Simulation summary

Si(100)-(2×1) surface with every surface dimer terminated by one Cl per atom, etch step (*Si)2SiCl2 + Br(g) → (*Si)SiBrCl2 + *Si• (Br• breaking the Si-Si back bond; once the site has reacted with 1 Cl2), A = 1.18 nm² per surface cell
functional: r2SCAN+rVV10
remark: includes the strain of a crowded layer
r(Si-Br) at the TS, bond formed: 3.02 Å
Si-Si interatomic distance at the saddle point, a bond the reaction breaks: 2.47 Å
lower bound on the imaginary frequency of the transition state: 115 cm-1